{"compound": "Ta2O5", "space_group": "Cmmm", "system": "+1.2% biaxial strain in the (100) plane", "method": "vdW-DF-cx", "energy relative to the unstrained cell [meV/atom]": 5.834, "mean in-plane stress, positive in tension [GPa]": 5.477}
{"compound": "WC-type ZrTe", "system": "biaxially strained by +2.4% in the (101̄0) plane", "method": "PET-OMat-S (machine-learned potential)", "energy relative to the unstrained cell [meV/atom]": 17.05, "mean in-plane stress, positive in tension [GPa]": 4.619}
{"compound": "ScTlSnBr₆", "space_group": "P312, #149", "system": "under uniaxial strain of +1.5% in the [11̄00] direction, other dimensions fixed", "method": "r²SCAN+rVV10", "energy relative to the unstrained cell [meV/atom]": 0.786, "uniaxial stress, positive in tension [GPa]": 0.485}
{"compound": "Al₆PAs₅", "space_group": "C222, #21", "system": "biaxially strained by +0.75% in the (001) plane", "method": "PBEsol", "energy relative to the unstrained cell [meV/atom]": 0.820, "mean in-plane stress, positive in tension [GPa]": 0.805}
{"compound": "In₂Ga₃As₄Sb", "space_group": "R3m, #160", "system": "biaxially strained by +1% in the (0001) plane", "method": "r2SCAN", "energy relative to the unstrained cell [meV/atom]": 2.006, "mean in-plane stress, positive in tension [GPa]": 1.208}
{"compound": "KAuO₂", "space_group": "Cmcm, #63", "system": "biaxially strained by -1.5% in the (001) plane", "method": "PBEsol", "energy relative to the unstrained cell [meV/atom]": 1.779, "mean in-plane stress, positive in tension [GPa]": -1.016}
{"compound": "rock-salt ZnO", "space_group": "Fm-3m", "system": "+1.5% uniaxial strain along [001], other dimensions held", "method": "LDA", "energy relative to the unstrained cell [meV/atom]": 1.605, "uniaxial stress, positive in tension [GPa]": 3.905}
{"compound": "Ru₂Co₂Ni", "space_group": "P2/m, #10", "system": "(001) biaxial strain, ε∥ = -3%, ε⊥ = 0", "method": "HSE06", "remark": "doubtful", "energy relative to the unstrained cell [meV/atom]": 40.85, "mean in-plane stress, positive in tension [GPa]": -16.64}